Calculated properties

Q: What does PET-MAD-S 1.6 (machine-learned potential) give for stishovite (silica) (ε_[110] = +2%, uniaxial)?
A: The energy difference ΔE with respect to the unstrained lattice is 5.123 meV per atom and the axial stress under uniaxial loading (tensile positive) is 10.15 GPa.

Q: What does DFT-LDA give for O3-NaCoO2 [R-3m] (-0.5% biaxial strain in the (0001) plane)?
A: The average volume per atom is 9 Å^3/atom.